First-principles data

We ran PBEsol on AcBLi2SSe3 (space group Cm) and found that its E_f is -1.22 eV/atom.
We ran AM05 on CaTe6Zn5 (space group P-31m) and found that its calculated energy gap is 0.00 eV.
We ran DD-r2SCANH on Ba2HfS2Se2 (space group I4/mmm) and found that its calculated energy gap is 1.80 eV.
When Ba4ClFN2 (space group R-3m) is calculated with PET-MAD-S 1.6 (machine-learned potential), the bulk modulus B is 45 GPa.
We ran SCAN on GeSnS3Se (space group Pm) (remark: doubtful: it includes the strain energy of another functional's geometry) and found that its E_f is -0.30 eV/atom.
Experimentally, HfS2 (P-3m1) has a band gap of 1.96 eV (n-type). We ran r2SCAN0 on 1T-HfS2 (space group P-3m1) (+1.5% shear strain between [1-100] and [11-20]) and found that its calculated energy gap is 2.73 eV.
We ran r²SCAN on AsNaTe2 (space group R-3m) and found that its hole conductivity effective mass (directional harmonic mean) is 0.402 m0.
We ran r²SCAN on InAl6P6As (space group R3m) and found that its conduction-band effective mass is 0.33 m0.
We ran PET-OMat-S (machine-learned potential) on CNbZr2 (space group Cmcm) (+2% biaxial strain in the (010) plane) (remark: without LO-TO splitting) and found that its highest phonon wavenumber at q = 0 (without LO–TO splitting) is 453 cm⁻¹.
When D03 AlCu3 (+1% biaxial strain in the (111) plane) is calculated with PET-OMat-S (machine-learned potential) (remark: without LO-TO splitting), the highest phonon wavenumber at q = 0 (without LO–TO splitting) is 288 cm⁻¹.
When AuLaO3 (space group R-3c) is calculated with PBEsol, the minimum optical phonon frequency ω_min at the Γ point (imaginary modes negative) is -158.9 cm⁻¹.
When TiNbZn2 (space group P4/mmm) (+1% uniaxial strain along [100]) is calculated with r²SCAN, the mean atomic volume is 15.5 Å³ per atom.
When FeNiSb (space group P-62m) is calculated with r²SCAN (remark: not the ground state), the average DOS within approximately ±0.4 eV of the Fermi level is 0.599 states/eV per atom, the spin polarisation near the Fermi level is -30.52 %, the frequency of the highest optical mode at Γ in the computed cell is 318.9 cm⁻¹ and the maximum atom-resolved spin moment is 2.956 μ_B.
We ran RPA@r2SCAN on PdSn (space group P6_3/mmc) and found that its E_f is -0.54 eV/atom.
When Ca6OSn2 (space group Fm-3m) is calculated with r2SCANh, the calculated E_g (direct) is 0.983 eV.
When Al2BAs3 (space group Imm2) (-0.5% biaxial strain in the (100) plane) is calculated with TM, the mean atomic volume is 19.2 Å³ per atom.